Li on the Al site (Li$_\text{Al}$) in ordered Sc$_{0.125}$Al$_{0.875}$N (Cm, monoclinic) (ordered-alloy cell, site 2a, N coordination number 4, mean interatomic distance to these N atoms 1.91 Å) was studied in r²SCAN (remark: this charge state isn't settled), where its Bader charge of the Li atom in charge state +3 equals 0.86 e, its Bader charge of the Li atom in charge state +2 equals 0.86 e, its Bader charge of the Li atom in charge state +1 equals 0.86 e and its Bader charge of the Li atom in charge state -2 equals 0.87 e.